Calculated properties

LiPdSn2 (Fm-3m, No. 225) by MACE-MPA-0 (machine-learned potential) => polycrystalline shear modulus in the Voigt-Reuss-Hill approximation 12.84 GPa, Hill-averaged Young's modulus 36.20 GPa, stiffness matrix element C11 83.66 GPa, stiffness matrix element C12 58.45 GPa, stiffness matrix element C44 13.00 GPa, ν_VRH 0.410
TiTaRu2 (P4/mmm, No. 123) by PET-OMat-S (machine-learned potential) => polycrystalline shear modulus in the Voigt-Reuss-Hill approximation 73.68 GPa, Hill-averaged Young's modulus 199.3 GPa, stiffness matrix element C11 327.2 GPa, stiffness matrix element C12 153.8 GPa, stiffness matrix element C13 194.4 GPa, stiffness matrix element C33 288.6 GPa